Simulation summary

compound; space group; system; method; direction-averaged κL (20 nm grains, 300 K, MLIP phonon BTE, one element's mass altered) [W/m·K]
ZnTeO4; P2/c, monoclinic; temperature: 300, grain: 20, mass of: Zn, mass: 127.6; Boltzmann equation in PET-MAD, on a structure that the potential relaxed and DFT didn't, with Zn's mass set to 127.6; 2.62